First-principles data

According to r2SCAN on HSE06 geometries, the Y_{Al}–N_{i} pair in wurtzite AlN (charge 0, spin 1/2, about Cs symmetry, nucleus: Al with 4 N at 1.85 to 1.90 Å, 4.41 Å from the atom with the most spin, mean of 2 alike) (remark: the isotropic part lacks core polarization) has an isotropic ²⁷Al hyperfine coupling a of 3.78 MHz and an axial ²⁷Al hyperfine coupling b (A∥ = a + 2b) of 0.61 MHz.